Computed values

| Crystal | Space group | Theory | Magnetic moment per atom [μB per atom] |
|---|---|---|---|
| tetragonal lithium metaborate | - | HSE06 | 0.00 |
| Al1 Cu1 Se1 Te1 | Pmm2 | HSE06 | 0.00 |
| Mg1 O6 Pb2 Re1 | Fm-3m | r2SCAN | 0.10 |
| Ge1 Pt1 S1 | Pmn21 | r2SCAN | 0.00 |